DFT results

the reaction Ru(cymene)(tmm)* → Ru(CH2C(CH)CH2)(cymene)* + H* on Ru(0001) precovered with 3.8 NH per nm², 1.59 nm² cell, cymene: p-cymene, tmm: trimethylenemethane by rev-vdW-DF2 (remark: this method missed its lab check on clean surfaces' barriers) -> activation energy (Ea) relative to the adsorbed reactant state 0.49 eV
amorphous In-Ga-Zn oxide (In:Ga:Zn = 1:3:2), O atom (neighbours Ga at 1.86 Å (which has 4 O), Ga at 1.92 Å (4 O), In at 2.12 Å (5 O); 2.67 Å from the defect) at an O vacancy holding one H (charge +1; as H on metal; the missing O was bonded to 2 In, 1 Ga and 1 Zn; nearest metals In at 2.0 Å, Zn at 2.1 Å, In at 2.4 Å, Ga at 3.0 Å and Ga at 3.3 Å) by r²SCAN (remark: such values missed their lab check; a learned potential made the glass) -> ¹⁷O QCC (C_Q) 4.41 MHz, asymmetry parameter of the nuclear quadrupole interaction 0.29
dissociation of adsorbed Ni(CH2CHCH2)2 into adsorbed Ni(CH2CHCH2) and CH2CHCH2 on Ni/Si-terminated NiSi(010) (lattice parameters b < a < c) by rev-vdW-DF2 -> nickel-carbon distance in the activated complex (bond being broken) 2.60 Å, rigid-slab imaginary frequency at the first-order saddle point, given as a positive number 36 cm^-1, transition-state net Bader charge of the adsorbate -1.37 e, ZPE difference between transition state and initial state -0.01 eV
nitrogen substituting for oxygen near the interface of amorphous HfO2 on amorphous In3GaZn2O8, at a depth of 0.5 Å in amorphous In3GaZn2O8 from interface 1 by HSE06 (remark: one site in one model; a metastable level; the glass itself may hold the carrier; includes a wider rearrangement of the stack; its depth differs with its charge; this method missed its lab check) -> defect level (+5/+4) above EV of a-In3GaZn2O8 2.02 eV, defect level (+4/+3) above EV of a-In3GaZn2O8 1.47 eV
a free-standing (101) film of 6 cation layers cut from polar orthorhombic (Pca21) HfO2, polar axis c, with 1 × (OH⁻ added on the positive face and H⁺ added on the negative face) per 36 Å² cell by r²SCAN+rVV10 (remark: not checked against measurements; the bare film is only metastable) -> ΔE_rxn per pair of charges added to the faces (clean-slab reference, H2O consumed, exothermic if negative) -3.593 eV
amorphous ternary oxide containing indium and zinc in a mole ratio of 2 to 1, O atom (neighbours Zn at 2.05 Å (which has 5 O), In at 2.09 Å (6 O), Zn at 2.10 Å (5 O), In at 2.13 Å (6 O)), quenched structure 1, no defects, broadening of 1 eV, energy axis shifted so the ZnO peak matches experiment by LAK with a full core hole on r²SCAN geometries (remark: such values missed their lab check; a learned potential made the glass) -> O K-edge XANES onset energy at σ = 0.25 Mb 531.62 eV, intensity-weighted mean energy of the O K-edge absorption (528–548 eV) 538.31 eV, energy position of peak 1 of 3 in the O K-edge X-ray absorption near-edge structure 533.4 eV, energy of the 2nd of 3 peaks in the O K-edge XANES 535.5 eV, energy of the 3rd of 3 absorption maxima at the oxygen K edge 539.8 eV
α-cristobalite SiO2 (101) with silanol number αOH = 4.9 nm⁻² (single silanols), C atom (in C10H10LaO3; bonded to H and 2 C; C-C 1.38 to 1.42 Å) of the adsorbed product of the step O-La(C5H5)2* + O3 → O-La(C5H5)(C5H5O3)* (earlier: LaCp3 binds at O-H and loses Cp as CpH), coverage = 0.61/nm2 by r²SCAN+rVV10 (remark: the product may have lower forms) -> carbon–hydrogen bond length 1.09 Å, perpendicular height above the outermost heavy atom of the adsorbate-free substrate 2.8 Å
a-In–Ga–Zn–O with cation ratio In:Ga:Zn = 2:3:1, O atom (neighbours Ga at 1.89 Å (which has 4 O), Zn at 2.02 Å (4 O), Zn at 2.04 Å (4 O), In at 2.13 Å (5 O); 2.64 Å from the defect) at an O vacancy (charge +2; the missing O was bonded to 2 In and 2 Ga; nearest metals Ga at 2.2 Å, In at 2.4 Å, In at 2.5 Å, Ga at 3.0 Å and Ga at 3.3 Å), broadened by 1 eV, energy scale aligned to the experimental peak of ZnO by r²SCAN with half a core hole (remark: such values missed their lab check; a learned potential made the glass) -> O K-edge XANES onset energy at σ = 0.25 Mb 531.85 eV, intensity-weighted mean energy of the O K-edge absorption (528–548 eV) 538.77 eV, energy position of peak 1 of 2 in the O K-edge X-ray absorption near-edge structure 536.1 eV, energy of the 2nd of 2 peaks in the O K-edge XANES 543.6 eV
bare (0001)-oriented Co, band of the C-N stretch of NH bonded to C and two Co (one mode per cell) at the reacting site after the step aniline → NHPh* + H* (aniline dissociates at a bond to H), slab model with a cell area of 0.8 nm² by r²SCAN+rVV10 (remark: not checked against measurements; the product may have lower forms) -> IR intensity per cell from the dynamic dipole normal to the surface 1.0 km/mol
amorphous In-Ga-Zn oxide (In:Ga:Zn = 4:2:3), O atom (bonded to 1 In, 1 Ga and 1 Zn; 2.93 Å from the defect) at an O vacancy with one H 2.7 Å away (charge -1; as H on metal; the missing O was bonded to 1 In, 1 Ga and 1 Zn; the metals nearest to the vacant site are Zn at 1.8 Å, In at 1.8 Å, In at 2.8 Å, In at 2.9 Å and Ga at 3.1 Å) by HSE06 on r²SCAN geometries (remark: such values missed their lab check; a learned potential made the glass; metals trap two of the electrons, and in HSE06 such forms are almost never as stable as charge +1) -> ¹⁷O QCC (C_Q) 6.14 MHz
amorphous In-Ga-Zn oxide (In:Ga:Zn = 10:1:1), In atom (bonded to 5 O; 2.49 Å from the defect) at an O vacancy holding one H (charge +1; as H on metal; the missing O was bonded to 4 In; nearest metals In at 2.0 Å, In at 2.5 Å, In at 2.6 Å, In at 3.4 Å and In at 4.2 Å) by HSE06 on r²SCAN geometries (remark: such values missed their lab check, which had only other elements; a learned potential made the glass; the sign means little, as η is near 1) -> C_Q(¹¹⁵In) -204 MHz
adsorbate-free Ta (110) facet, Si atom (bonded to 3 C and Cl) of intact adsorbed SiMe3Cl, coverage = 0.81/nm2 by PBEsol ΔSCF on r²SCAN+rVV10 geometries (remark: not checked against measurements; at best metastable, as a reacted form is lower; a charge-transfer final state, so the main line may lie higher) -> vacuum-referenced Si 2p3/2 binding-energy shift (work function of the adsorbate-free surface added) vs. Si bonded to 3 C and Cl in gas-phase trimethylsilyl chloride -0.84 eV
amorphous ternary oxide containing indium and gallium in a mole ratio of 2 to 1, In atom (bonded to 7 O at 2.10 to 2.43 Å), non-defective cell, melt-quench realization 4 by r²SCAN with semicore states (remark: such values missed their lab check, which had only other elements; a learned potential made the glass; the sign means little, as η is near 1) -> C_Q(¹¹⁵In) 227 MHz
aqueous-phase [Co(C6H12NO4)(H2O)2]+, distorted octahedral, quartet, ligand bound by 2 alcohol OH, 1 amine N and 1 carboxyl O, protonated at coordinated alcohol O ×2; ligand, in any protonation state: bicinate by B3LYP-D4/C-PCM with no outer waters -> d(O–H) of the most positively charged hydrogen 0.971 Å, zero-point energy correction 637.2 kJ mol⁻¹, coordination number of cobalt 6
amorphous In-Ga oxide (In:Ga = 3:1), In atom (with a share of the trapped electrons; neighbours O at 2.07, 2.22, 2.23 and 2.34 Å; H at 1.70 Å; nearest metal Ga at 2.88 Å; 1.7 Å from the defect) at an O vacancy with one H 2.3 Å away (charge -1; as H on metal; the missing O was bonded to 4 In; the metals nearest to the vacant site are Ga at 1.6 Å, In at 2.2 Å, In at 2.3 Å, In at 2.6 Å and In at 3.7 Å) by r²SCAN ΔSCF (remark: not checked against measurements; a learned potential made the glass; it may ionize in a larger cell; metals trap two of the electrons, and in HSE06 such forms are almost never as stable as charge +1; without the cell's charged background, about 0.2 eV higher per unit of positive charge) -> In 3d BE shift vs. mean In BE of the defect-free film 0.25 eV
the aqueous cleavage of the Si-N bond of Si(OSiH3)2(NH2)-NHSiH3 (a cluster model of silicon oxynitride) by HF2⁻ with NH4⁺, 3 further explicit waters, etchant at 1 mol/L, its parts already together, associative path by PBE0-D3(BJ)/SMD//B3LYP-D4 (remark: this method missed its lab check) -> Gibbs energy of the third reaction intermediate (adduct) minus the summed Gibbs energies of the individual reactants at 25 °C -20.1 kJ mol⁻¹, Gibbs free energy of the fourth transition state (Si-N bond cleavage) relative to the separated reactants at 25 °C 3.4 kJ mol⁻¹, Gibbs free energy change from the separated reactants to the product complex at 25 °C -43.5 kJ mol⁻¹
anatase (O2Ti), Bi_Ti center, total magnetic moment 1 μB for q = 0 and 0 μB for q = -1 by r²SCAN (remark: one charge is never the lowest (negative U)) -> generalised configuration coordinate offset ΔQ between the 0 and -1 charge states 1.43 amu^½ Å, largest single-atom relaxation between charge states 0 and -1 0.11 Å
P diffusion along the coincidence interface of Cu(111) with bcc Ta(110), surface cell ratio 14:10, misorientation 10.2°, Ta strain ε1 = 3.1%, ε2 = -2.7% by RPBE (remark: the same calculation in r2SCAN missed its lab check; an idealized interface) -> Em of the substitutional P–Cu vacancy pair along [-101] 0.95 eV, Em of the substitutional P–Cu vacancy pair along [1-21] 0.95 eV, activation energy for migration of the P interstitial or interstitialcy along [-101] 1.72 eV, activation energy for migration of the P interstitial or interstitialcy along [1-21] 1.72 eV
MgZnO2, Pmc2₁ phase, with 6.25% of Mg replaced by In (1.3 × 10^21 cm^-3), ordered alloy, neutral dopants in a periodic supercell, undoped r2SCAN lattice parameters, without SOC by TASK on r²SCAN geometries (remark: the same calculation in HSE06 missed its lab check) -> computed doping-induced band gap change between the host-like band edges -0.401 eV
interstitial C near the interface of SiO2 on the polar faces of 4H-SiC (model 3), 1.3 Å into the amorphous SiO2 from interface 1, the Si face, (0001), of 4H-SiC against SiO2, bonded to 1 O + 1 Si at charge +2, bonded to 1 O + 2 Si at charge -2 by HSE06 (remark: one site in one model; one charge is only metastable; includes a wider rearrangement of the stack; this method missed its lab check) -> vertical transition level for charge -2 to -1 above the VBM of 4H-SiC 2.65 eV, E_relax after vertical transition (-2 → -1) 0.76 eV, mass-weighted structural difference between the equilibrium geometries in charge states -1 and -2 1.7 amu^½ Å
alpha-Al2O3, F_O–C_O pair, charge -3, C1 symmetry, local vibrational mode: the highest of 2 by r²SCAN (remark: its lab check passed, but had no case like this) -> harmonic wavenumber ν̃ 1005 cm^-1, harmonic frequency calculated in the 80-atom host supercell with one k-point 1011 cm^-1, ω_harm (¹²C → ¹³C at the defect's C) 973 cm^-1
gaseous AsCl2(OiPr), name: dichloro(isopropoxy)arsine by r²SCAN-D4//ωB97X-D3(BJ) (remark: not checked against measurements) -> VIE 10.02 eV, electron affinity (adiabatic) 1.42 eV, anion vertical detachment energy 3.30 eV
beta-Ga2O3 (010) (clean surface), C atom (bonded to O and 2 C) of intact adsorbed acetylacetone (enol), coverage = 0.73/nm2 by r²SCAN+rVV10 (remark: the surface is metastable, as it has a lower form; at best metastable, as a reacted form is lower; a bond of the surface opens) -> carbon–oxygen bond length 1.27 Å, shortest C-C bond distance 1.42 Å, upper end of the C–C bond-length range 1.49 Å, perpendicular height above the outermost heavy atom of the adsorbate-free substrate 2.0 Å
cubic O3Sc2 (space group Ia-3), Be_i center, at the energy minimum of the migration path by PBEsol (remark: not checked against measurements) -> V_rel (q = +2, EF = VBM) 8.3 Å3, trace of the relaxation volume tensor for q = +2, EF at the CBM 10.3 Å3